Within PBEsol, a neutral silicon-on-germanium antisite defect (Si(Ge)) (site 3 of 3) in GeSi2 [No. 8] (cell size N_atoms = 36) is found to have a mean outward NN displacement Δr around the defect of -0.036 Å and a displacement d_max of the most displaced host atom of 0.040 Å.